First-principles data

revPBE predicts that the (111) surface of fcc cobalt (film thickness 8.0 Å) (remark: doubtful: it includes the strain energy of another functional's geometry) has a surface energy of 2.2 J m⁻². Experiment gives Co (Fm-3m) a mean surface energy of 2.282 J/m² (high temperature, near melting point).